With r2SCAN+rVV10, we obtain for the etch step (*NH)(*O)2SiF + HCl(g) → (*NH)(*O)SiClF + *OH (HCl breaking the Si-O back bond; NH in place of one of the site's O neighbours) on low-cristobalite SiO₂(101) carrying 4.9 single silanol (≡Si–OH) sites per nm² (1.63 nm² supercell) (remark: not checked against measurements) an adsorption energy before reaction (negative if bound) of -0.35 eV, a reaction energy (from the separated reactants to the product) of 0.76 eV and a reaction energy (from the separated reactants to the product, at the best site found) of 0.10 eV.
Calculations on the reaction PCl3(g) → PCl2* + Cl* (dissociative adsorption; the two halves go to facing atoms of two dimer rows) at whichever two nearby dimer atoms give the lowest path (bare Ge and bare Ge) on clean (001) surface of germanium with 2×1 periodicity (surface cell area 2.56 nm²) with RPBE//r2SCAN+rVV10 (remark: not checked against measurements) yield an adsorption energy before reaction (negative if bound) of 0.08 eV, a reaction energy (from the separated reactants to the product) of -0.96 eV and a reaction energy (from the separated reactants to the product, at the best site found) of -0.88 eV.